Calculated properties

formula	symmetry	functional	result
Hf2PdPtAlSb	R3m	HSE06	computed minimum direct band gap 1.41 eV; computed band gap including spin-orbit coupling 1.10 eV
Y2BeAl2O7	P-421m	HSE06	computed minimum direct band gap 6.08 eV